Computed values

When the reaction O-SiHCl2* + H2O → O-SiCl2(OH)* + H2 (co-reactant's ligand exchange; following O-H* + SiHCl3 → O-SiHCl2* + HCl; the grafted Si is bonded to one O of the surface) on α-cristobalite SiO2(101) with 4.9 single silanols per nm² (1.63 nm² cell) is calculated with transition-state theory on RPBE//r2SCAN+rVV10 (remark: r2SCAN+rVV10 missed its lab check on barriers), the log10 of the reaction rate per free site (s⁻¹) from the gas phase at 1 Torr and 100 °C is -15.8, the log10 of the reaction rate per free site (s⁻¹) from the gas phase at 1 Torr and 200 °C is -12.4, the log10 of the reaction rate per free site (s⁻¹) from the gas phase at 1 Torr and 300 °C is -10.2, the log10 of the reaction rate per free site (s⁻¹) from the gas phase at 1 Torr and 400 °C is -8.6, the log10 of the rate constant (s⁻¹) for reaction from the adsorbed state at 100 °C is -9.4 and the log10 of the rate constant (s⁻¹) for reaction from the adsorbed state at 200 °C is -5.1.